Simulation summary

1. Ni9AlSn2 [P4/mmm]: r²SCAN average QTAIM atomic volume of Ni 12.2 Å^3, average QTAIM atomic volume of Al 5.2 Å^3, average QTAIM atomic volume of Sn 14.6 Å^3
2. SnV6O12 (tin vanadium oxide) [R-3]: r2SCAN+U Sn 5s PDOS at E_F (states/eV/Sn atom) 0.002, Sn 5p PDOS at E_F (states/eV/Sn atom) 0.009, V 3d PDOS at E_F (states/eV/V atom) 0.58, O 2p PDOS at E_F (states/eV/O atom) 0.093
3. La-Au-Ga compound La8Au2Ga [C2/m]: r²SCAN main component V_zz of the EFG tensor at Ga -3.97 ×10²¹ V/m², Ga-site field-gradient asymmetry parameter 0.99, abs(C_Q) for Ga 16.4 MHz, highest-frequency Ga NQR line 9.45 MHz
4. Y-Mn-Ga compound Y2MnGa6 [Fm-3m]: r²SCAN interband part of Im ε(ω) at a photon energy of 0.5 eV 33, interband part of Im ε(ω) at a photon energy of 0.75 eV 33, interband part of Im ε(ω) at a photon energy of 1 eV 27, interband part of Im ε(ω) at a photon energy of 1.25 eV 24, interband part of Im ε(ω) at a photon energy of 1.5 eV 24, interband part of Im ε(ω) at a photon energy of 2 eV 26
5. NbRh5Pt6 [Immm]: r²SCAN interband part of Im ε(ω) at a photon energy of 3 eV 18, interband part of Im ε(ω) at a photon energy of 5 eV 6.1
6. Sr2BiRuO6 (strontium bismuth ruthenium oxide) [C2/m]: r²SCAN hole effective mass at 11° from the c axis 0.31 m0, hole effective mass along the b axis 0.78 m0, hole mass 11° off the bc-plane normal 0.97 m0
7. Ta2Zn3Ge (tantalum zinc germanide) [P63/mmc]: r²SCAN average volume per atom 15 Å³ per atom
8. Ag3TaSe4 (silver tantalum selenide) [P-43m]: r2SCAN+rVV10 shifted to the HSE06 gap 589 nm absorption coefficient due to k-conserving transitions 0.00 per μm, ideal solar cell efficiency η (thickness L = 0.5 μm, direct absorption) 3.9 %
9. CsZn2PuBr8 (cesium zinc plutonium bromide) [R-3]: r2SCAN+U abs(m_spin) on Pu (SOC) 4.66 Bohr magnetons, net μ_spin (SOC) 4.86 μB per formula unit
10. NaBiCd2F8 (sodium bismuth cadmium fluoride) [I4/mmm]: r²SCAN CBM effective mass 0.87 m0
11. Mg-Ti-Ir compound MgTi2Ir2 [P4/mbm]: r²SCAN 3d-projected electron count per Ti site in the occupied bands 2.9, centre of gravity of the occupied Ti 3d states with respect to the Fermi energy -2.47 eV, 5d-projected electron count per Ir site in the occupied bands 8.1, centre of gravity of the occupied Ir 5d states with respect to the Fermi energy -3.27 eV
12. Zr-Rh-Pt compound Zr4Rh3Pt [Pm]: r²SCAN ratio of absorption cross-section to particle volume for a small sphere suspended in water at wavelengths of 400 to 700 nm 12 μm²/μm³, ratio of absorption cross-section to particle volume for a small sphere suspended in water at wavelengths of 700 to 1350 nm 5.1 μm²/μm³